DFT results

transition-state theory on PBEsol with r2SCAN+rVV10's prefactor gives a Ge monomer on Cu(110) (remark: the same calculation in r2SCAN+rVV10 missed its lab check on barriers) a single-path hopping rate in the second most favorable direction at 25 °C of 5.2e-12 s⁻¹, a single-path hopping rate in the second most favorable direction at 100 °C of 3e-07 s⁻¹, a single-path hopping rate in the second most favorable direction at 250 °C of 0.083 s⁻¹ and a single-path hopping rate in the second most favorable direction at 400 °C of 86 s⁻¹.